We ran DFT (r2SCAN) on Sr4YO4N (#87) and found that its cell volume per atom is 16.7 A^3/atom. We ran DFT (r2SCAN) on V8O7 (#225) (non-spin-polarized) and found that its E_form is -1.75 eV/atom. We ran DFT (r2SCAN) on B5C2N5 (#51) and found that its ρ is 2.19 g/cm³, its decomposition energy ΔEd (compound minus competing phases) is 60 meV atom⁻¹ and its atomization energy per atom is 6.93 eV/atom. When Li11AgF12 (#47) is calculated with derived from HSE06, and from the study of self-trapping (r²SCAN, with the carrier's self-interaction removed), the theoretical bandgap minus the depth of the self-trapped hole (STH) level is 1.22 eV. When Ba2SrTi2O7 (#129) is calculated with DFT (r2SCAN), the magnetization M is 0.00 μB per atom. We ran DFT (r2SCAN) on the (001) facet of Rb3Nb8O12 (#139) and found that its surface energy γ is 0.17 J m⁻². When La3O3(OH)Se (#166) is calculated with optB86b-vdW, the theoretical band gap is 2.35 eV. When Sc7Te10 (#11) is calculated with r²SCAN+rVV10, the magnetization M is 0.00 μB per atom.